Within r²SCAN+SOC, neutral interstitial He in monoclinic MgLaCu₂Ga₂ (space group C2/m) (calculated in a cell of 24 atoms) is found to have a density of electronic states g(E) within roughly 0.4 eV on either side of the Fermi level of 0.458 states/eV per atom.

Within DFT (PBEsol), As replacing In in trigonal InSb (indium monoantimonide) (space group P3m1) (1/18 substitution) (remark: doubtful: it includes the strain energy of another functional's geometry) is found to have a substitutional energy of 1.3 eV.

Se replacing Si in SrSi2-type barium silicide (1/32 substitution) was studied in HSE06 hybrid DFT (remark: doubtful), where its theoretical widest band gap in the vicinity of the Fermi level equals 0.341 eV and its theoretical electronic gap between occupied and empty levels equals 0.341 eV. Measurements on undoped BaSi2 (orthorhombic) find a band gap of 1.3 eV (polycrystal, resistivity vs temperature).

Within HSE06 hybrid DFT, Sb replacing Ta in tetragonal TaMoN (space group P4/nmm) (1/8 substitution) is found to have a density of electronic states g(E) within roughly 0.4 eV on either side of the Fermi level of 0.204 states/eV per atom.

The (0001) face of trigonal Sr₃As₂ (tristrontium diarsenide) (space group P3̄m1) (film thickness 13.5 Å) was studied in HSE06 hybrid DFT, where its VBM depth below vacuum equals 3.3 eV.

The (010) surface of Y2Ni2Ga (space group Immm) (7.9 Å film) was studied in DFT (PBEsol), where its γ_surf equals 1.5 J m-2.

Pd replacing Pt in monoclinic Ir₃Pt (space group C2/m) (1/9 substitution) was studied in MACE-MPA-0 (machine-learned potential), where its substitutional energy equals 0.0 eV.

Ga replacing Sn in kesterite copper zinc tin selenide (1/4 substitution) was studied in r2SCAN meta-GGA, where its substitutional energy equals -0.6 eV.

Co4PdPt4Ni4 (space group I4/m) was studied in DFT (PBEsol), where its average volume per atom equals 12 Å³ per atom.

Within r2SCAN meta-GGA, Te replacing Se in tetragonal MgAl₂Se₄ (space group I4̄2m) (1/20 substitution) is found to have a substitutional energy of 0.9 eV.

The (110) face of tetragonal FeRhAl₂ (space group P4/mmm) (film thickness 6.2 Å) was studied in BEEF-vdW (remark: doubtful: it includes the strain energy of another functional's geometry), where its γ_surf equals 2.1 J m-2.

The (112̄0) face of rhombohedral ordered SrMg₀.₅Zn₀.₅ (space group R3m) (film thickness 9.5 Å) was studied in r2SCAN meta-GGA, where its density of electronic states g(E) within roughly 0.2 eV on either side of the Fermi level equals 1.015 states/eV per atom.

Within r²SCAN+SOC, rhombohedral Pd₅Sn (space group R32) is found to have an enthalpy of formation of -0.3 eV per atom.

TaGe2 (space group P6222) was studied in HSE06 hybrid DFT, where its theoretical band gap equals 0.0 eV. Experiment gives it a band gap of 0 eV (C40, a metal, no gap).

Within HSE06 hybrid DFT, a neutral V-on-S antisite in Na2SVO4F3 (space group P-1) (44-atom cell) (remark: doubtful) is found to have a theoretical widest band gap in the vicinity of the Fermi level of 1.223 eV.

Within DFT (PBEsol), the (100) face of tetragonal ordered In₀.₈Ga₀.₂P (space group I4̄m2) (film thickness 6.1 Å) is found to have a theoretical band gap of 0.4 eV. Experiment gives bulk In0.8Ga0.2P (alloy, F-43m) a band gap of 1.54 eV (single crystal, 300 K, direct, absorption).